DFT results

HCOOH on I/Mo(321) at an I precoverage of 5.4 atoms/nm², slab cell with a surface area of 1.11 nm²
functional: rev-vdW-DF2
remark: the layer rearranges into a higher form than its reference, and a lower one may exist
shortest adsorbate-to-substrate O–Mo bond distance: 2.17 Å
shortest adsorbate-to-substrate C–Mo bond distance: 2.43 Å
longest O–C bond in the adsorbed species: 1.43 Å
d(C–H) in the adsorbate: 1.11 Å
d(O–H) in the adsorbate: 0.99 Å